Computed values

crystal; space group; case; theory; calculated minimum direct band gap [eV]
ordered In0.5Ga0.5Se; P-3m1, #164; freestanding sheet, 3 layers; HSE06@PBE; 1.538